Calculated properties

We ran r2SCAN + Landauer transport on Mo substituting for Ru at the Σ3 (111)[1-10] symmetric tilt grain boundary in CsCl-type RuAl (1.62 solute atoms per nm²) (remark: this method missed its lab check on pure metals' clean boundaries; may not be converged) and found that its specific resistance added to the clean boundary's is 0.13 fΩ m², its specific resistance is 1.64 fΩ m², its mean electron reflection probability is 69.5 % and its Landauer conductance per area is 0.4243 ×10¹⁵ S/m².
When Ta at the (310)[001] Σ5 STGB of bcc W (substituting for W, 6.3 solute atoms per nm²) is calculated with PBEsol with spin–orbit coupling + Landauer transport (remark: the same calculation in r2SCAN missed its lab check on pure metals' clean boundaries; may not be converged), the specific resistance added to the clean boundary's is 0.33 fΩ m², the specific resistance is 1.57 fΩ m², the mean electron reflection probability is 55.8 % and the Landauer conductance per area is 0.3562 ×10¹⁵ S/m².
We ran LAK + Landauer transport on Zn replacing Ni at a (011) twin boundary in NiSi (MnP-type) (3.01 solute atoms per nm²) (remark: the same calculation in r2SCAN missed its lab check on pure metals' clean boundaries; may not be converged) and found that its specific resistance added to the clean boundary's is 0.020 fΩ m², its specific resistance is 1.91 fΩ m², its mean electron reflection probability is 51.6 % and its Landauer conductance per area is 0.2706 ×10¹⁵ S/m².
When Ru at the Σ3(111)[1-10] coherent twin boundary in fcc Ir (substituting for Ir, 5.21 solute atoms per nm²) is calculated with PBEsol with spin–orbit coupling + Landauer transport (remark: the same calculation in r2SCAN missed its lab check on pure metals' clean boundaries; the solute hardly binds there; the solute's site lies off the boundary plane; may not be converged), the specific resistance added to the clean boundary's is 0.035 fΩ m², the specific resistance is 0.172 fΩ m², the mean electron reflection probability is 23.8 % and the Landauer conductance per area is 1.382 ×10¹⁵ S/m².